When the etch step (*O)3Si(OH) + HF(g) + HF(g) → (*O)2SiF(OH) + *OH + HF(g) (HF breaking the Si-O back bond, with a second HF as the proton's relay) on α-quartz SiO₂(101̄0) with a vicinal silanol density of 7.6 nm⁻² (1.31 nm² surface cell) is calculated with RPBE//r2SCAN+rVV10 (remark: not checked against measurements), the total adsorption energy of the two co-adsorbed reactants (negative for exothermic adsorption) is -0.66 eV, the ΔE_rxn with reactants and products at infinite separation is 2.15 eV, the reaction energy from separated reactants to separated products at the most favorable site found is -0.11 eV and the energy change on forming the adsorbed products from the separated reactants is 1.69 eV. We ran r2SCAN+rVV10 on the etch step (*N)3Si(OH) + H2O(g) + H2O(g) → (*N)2Si(OH)2 + *NH + H2O(g) (H2O breaking the Si-N back bond, with a second H2O as the proton's relay) on amorphous Si3N4 with 4.3 NH2 and 4.3 NH per nm² (at the Si that starts bonded to O at 1.65, N at 1.73, N at 1.78 and N at 1.79 Å, whose 1.78 Å bond breaks, 1.16 nm² cell) (remark: not checked against measurements; one patch of a glass that a learned potential made; one site of one small amorphous model; the surface is metastable, as it has a lower form) and found that its total adsorption energy of the two co-adsorbed reactants (negative for exothermic adsorption) is -1.46 eV and its reaction energy from separated reactants to separated products at the most favorable site found is -1.72 eV.